Calculated properties

[HSE06-D3(BJ)//r2SCAN+rVV10] bare diamond(100), with symmetric dimers (2×1), etch step NF3(g) → F (on 1 C) + NF2 (near the surface, with no covalent bond to it) (NF3 breaking its N-F bond), 1.01 nm² cell (remark: not checked against measurements; a structure isn't fully relaxed; r2SCAN+rVV10's magnetism here may be an artefact): energy barrier for the reverse reaction = 2.58 eV
[rev-vdW-DF2] reaction Mo(CH2CHCH2)Cp(CO)2* → Mo(cyclo[CCHCHCHCH])(CH2CHCH2)(CO)2* + H* on Mo(321) precovered with 10.8 O per nm², slab area 1.67 × 10⁻¹⁴ cm² per cell (remark: this method missed its lab check on clean surfaces' barriers; the barrier may be far too high, as the path may not begin at the reactant's lowest pose; the clean surface was searched harder than the layer; it binds differently on the clean surface): change in apparent activation energy relative to the clean surface, both measured from the gas phase = 4.81 eV
[r2SCAN ΔSCF on r2SCAN+rVV10 geometries] bare Si(111), with adatoms and rest atoms (2×2), surface Si atom (bonded to 2 Si, and to 2 O of the adsorbate; 0.4 Å above the adsorbate-free surface's top heavy atom) beside reacted acetylacetone (enol) (split into C5H7O2 (on Si) and H (on Si)), coverage 0.65 per nm² (remark: the real surface's full reconstruction is left out; other products may be lower): Si 2p3/2 BE (vs. E_vac of the adsorbate-free surface, one-point calibration to experiment) = 106.20 eV, ΔBE(Si 2p3/2) vs. the substrate peak = 2.12 eV, initial-state contribution to the Si 2p3/2 core-level shift relative to the substrate peak = 1.85 eV, screening component of the substrate-referenced silicon 2p3/2 binding-energy shift = 0.27 eV
[r2SCAN+rVV10] α-cristobalite SiO2(101) with 4.9 single silanols per nm², band of the umbrella of CH3 bonded to Si (3 modes per cell) at the reacting site before the step O-SiMe3* + AlMe3 → O-AlMe2* + SiMe4 (earlier: SiMe3(NMe2) binds at O-H and loses NMe2 as HNMe2), 1.6 nm² cell (remark: such values missed their lab check in r2SCAN+rVV10): intensity-weighted ⟨ν̃_harm⟩ = 1272 cm-1, harmonic frequency with H replaced by D = 1013 cm-1
[r2SCAN with a full core hole] a-InGaZnO4 (low density, 5.53 g/cc), O atom (neighbours Ga at 1.84 Å (which has 4 O), Zn at 2.05 Å (4 O), Zn at 2.14 Å (4 O), Zn at 2.21 Å (5 O)), defect-free, melt-quenched sample 5, broadened by 1 eV, energy scale aligned to the experimental peak of ZnO (remark: such values missed their lab check; a learned potential made the glass): O K-edge absorption onset at a cross section of 0.25 Mb = 531.59 eV, center of gravity of the O K-edge absorption from 528 to 548 eV = 538.32 eV, position of the only O K-edge absorption peak = 534.2 eV
[harmonic transition-state theory on RPBE//rev-vdW-DF2] step in which adsorbed Ir(CH2CHCH2) and adsorbed O react to give adsorbed Ir(CH2CHCH) and adsorbed OH on Ir(100): log10 k_fwd (s⁻¹ per site, unit coverages) at 200 °C = 5.4, log10 k_fwd (s⁻¹ per site, unit coverages) at 300 °C = 6.7, log10 k_fwd (s⁻¹ per site, unit coverages) at 400 °C = 7.6, base-10 logarithm of the per-site reverse rate constant in s⁻¹ at 300 °C and unit coverages = 4.2
[r2SCAN on HSE06 geometries] tetragonal SrTiO3 [I4/mcm], Al on Ti's site next to F on O's site, charge +1, spin 1/2, on the O site with 4 Sr and 2 Ti at a mean 2.49 Å, about C1 symmetry, nucleus: O with 2 Ti at 1.94 to 1.99 Å and 3 Sr at 2.62 to 2.83 Å, 2.83 Å from the atom with the most spin (remark: some of the distortion may be the host's own; in a test radical the isotropic part was over 25% off the all-electron value): isotropic ¹⁷O HFCC = -8.39 MHz, anisotropic part b of the ¹⁷O hyperfine interaction (A∥ = a_iso + 2b) = -7.17 MHz
[hybrid DFT (HSE06)] monoclinic ZrO2 [P21/c], C on O's site next to Ta on Zr's site, charge 0, spin 1/2, on the O site with 4 Zr at a mean 2.21 Å, about C1 symmetry, nucleus: Zr with 6 O at 2.04 to 2.31 Å and 1 C at 2.25 Å, 2.25 Å from the atom with the most spin (remark: hardly checked against measurements for such a metal; this charge is never the stable one; the isotropic part lacks core polarization): ⁹¹Zr dipolar hyperfine term T (A∥ = a_iso + 2T) = -6.06 MHz
[optB86b-vdW] an antiparallel bilayer of MgBr2 sliding from AbC AcB to AbC BaC stacking, sites lettered from the bottom, anions in capitals (remark: not checked against measurements; sensitive to the choice of valence shells): interlayer binding energy = 15.81 meV Å⁻², sliding barrier ΔE = 11.17 meV per unit cell, areal sliding energy barrier = 0.881 meV Å⁻², interlayer shear strength = 201 MPa
[DFT (r2SCAN)] amorphous InGaZnO_x (In/Ga/Zn molar ratio 1/3/2), Ga atom (bonded to 4 O; 3.52 Å from the defect) at an O vacancy with one H 3.6 Å away (charge -1; as H on metal; the missing O was bonded to 1 Ga and 3 Zn; the metals nearest to the vacant site are Zn at 1.2 Å, Ga at 1.6 Å, Zn at 2.4 Å, Ga at 3.0 Å and Ga at 3.5 Å) (remark: such values missed their lab check; a learned potential made the glass; metals trap two of the electrons, and in HSE06 such forms are almost never as stable as charge +1): nuclear quadrupole coupling constant C_Q of ⁷¹Ga = 20.4 MHz, quadrupolar asymmetry = 0.55
[RPBE//rev-vdW-DF2] W(C6H6)2 adsorbed on the W(110) surface (remark: the same calculation in rev-vdW-DF2 missed its lab check): adsorption energy, with more negative values meaning stronger binding = -0.03 eV
[HISS] cubic In2O3, N incorporated on the O sublattice, spin-polarized, total moment 2 μB at charge state +3 and 1 μB at charge state +2 (remark: from an extrapolated curve; such barriers missed their lab check, and real ones can be far lower): ΔEb for electron capture, q = +3 (classical, from potential energy curves along the configuration coordinate) = 0.01 eV
[HISS] Si dangling bond with mixed Ge/O/Si backbonding near the interface of a HfO2/SiO2 stack on Si0.5Ge0.5(001) pseudomorphic to Si, 0.7 Å into the Si0.5Ge0.5 from interface 1, the upper (001) face of Si0.5Ge0.5 against SiO2, total charge +1, reaction: Si-H + H on an anion → bare Si + H2 (remark: one path at one site in one model; the same calculation in HSE06 missed its lab check): forward activation energy = 0.33 eV, barrier height for the reverse reaction = 0.22 eV, energy difference between final and initial states, E_f − Ei = 0.11 eV
[RPBE//rev-vdW-DF2] CH3CHNCH3 on the Ni/Si-terminated NiSi(010) surface (b < a < c setting) (remark: the same calculation in rev-vdW-DF2 missed its lab check on binding energies): ΔG of adsorption at 200 °C and a pressure of 10 Pa, harmonic adsorbate model = 0.38 eV, ΔG of adsorption at 300 °C and a pressure of 10 Pa, harmonic adsorbate model = 0.67 eV, ΔG of adsorption at 400 °C and a pressure of 10 Pa, harmonic adsorbate model = 0.96 eV
[r2SCAN + T-matrix and Boltzmann transport] 4H-SiC, Nb incorporated on the Si sublattice, 1×10²⁰ neutral defects per cm³ on Si k sites of the 4H polytype, 1 unpaired electron each, orientationally averaged (remark: this method missed its lab check; leaves out scattering by the defect's spin or reorientation; rough, as its electronic state depends on the k-points; the force constants are rough): lattice thermal conductivity κL at 200 K = 232 W/(m K), lattice thermal conductivity κL at 400 K = 118 W/(m K), lattice thermal conductivity κL at 600 K = 83.6 W/(m K)
[r2SCAN on r2SCAN+rVV10 geometries] adsorbate-free Cu (111) facet, adsorbed product of the step Ni(CO)4 → Ni(CO)3* + CO*, surface concentration Γ = 1.14 nm⁻² (remark: the product may have lower forms): electron work function (EWF) with adsorbate = 5.21 eV